We ran LAK on r2SCAN geometries on an In atom (with a share of the trapped electrons; neighbours O at 2.14, 2.18, 2.23 and 2.35 Å; nearest metal Ga at 2.70 Å; 3.79 Å from the defect) at an O vacancy holding one H (charge -1; as H on metal; the missing O was bonded to 1 In and 2 Ga; nearest metals Ga at 1.8 Å, In at 2.0 Å, Ga at 2.7 Å, Ga at 3.0 Å and Ga at 3.5 Å) in a-In-Ga-O (cation ratio In:Ga = 3:1) (remark: such values missed their lab check, which had only other elements; a learned potential made the glass; it may ionize in a larger cell; metals trap two of the electrons, and in HSE06 such forms are almost never as stable as charge +1; the sign means little, as η is near 1) and found that its ¹¹⁵In NMR quadrupolar coupling parameter C_Q is 322 MHz and its ηQ is 0.92.
We ran optB88-vdW//rev-vdW-DF2 on Ir(C2H4)Cp adsorbed on Ir(111) (remark: the same calculation in rev-vdW-DF2 missed its lab check) and found that its energy of formation from Ir(s), CH4(g) and H2(g) is 6.22 eV.
When N_i in OsAl (space group Pm-3m) is calculated with r2SCAN meta-GGA (remark: not checked against measurements), the ΔEf relative to the most stable N site (Os-rich limit set by E_f = 0 for a native defect) is 0.00 eV, the ΔEf relative to the most stable N site (Al-rich limit set by E_f = 0 for a native defect) is 0.00 eV and the formation energy above that of the most favorable N site, for chemical potentials at the middle of their allowed range is 0.00 eV.
When the reaction Hf(MeCp)2Me2 → Hf(MeCp)2Me* + Me* (Hf(MeCp)2Me2 = dimethylbis(methylcyclopentadienyl)hafnium) on amorphous Al2O3 with 7.2 OH/nm² (in-plane cell area 2.22 nm², pressure of the gas 10 Pa) is calculated with transition-state theory on HSE06-D3(BJ)//r2SCAN+rVV10 (remark: r2SCAN+rVV10 missed its lab check on sticking probabilities; a lower path may exist; includes a surface proton's move; one patch of a glass that a learned potential made; the product can fall back, so it assumes a further step that takes 1 s; the slab has a lower form; with estimated vibrations), the base-10 logarithm of the per-site net rate in s⁻¹ at 150 °C, assuming no competing reactions is -10.1, the base-10 logarithm of the per-site net rate in s⁻¹ at 250 °C, assuming no competing reactions is -11.2, the base-10 logarithm of the per-site net rate in s⁻¹ at 350 °C, assuming no competing reactions is -12.0 and the base-10 logarithm of the per-site net rate in s⁻¹ at 450 °C, assuming no competing reactions is -12.5.